DFT results

B-Ta2O5 | r²SCAN | me*: 2.89 m_e
Al3Ga3As2P4 [Cm] | PBEsol (remark: doubtful) | me*: 0.34 m_e
Ge1 O16 Si6 Sn1 [C2/m] | mBJ | me*: 0.44 m_e
Ge1 O6 Sn1 Zn2 [Ima2] | PBE | me*: 0.31 m_e
skippenite (Bi2Se2Te) [R-3m], sheet, 2 layers | LDA (VWN) | me*: 0.08 m_e
ScGe2SbS5 [P3m1] | revTPSS (remark: doubtful) | me*: 0.72 m_e
Al1 Ga1 In2 O6 [R3] | PBEsol | me*: 0.23 m_e
Bi1 Sb3 Se3 Te3 [Cm] | r²SCAN (remark: doubtful: the gap is so narrow that the bands may be inverted) | me*: 0.28 m_e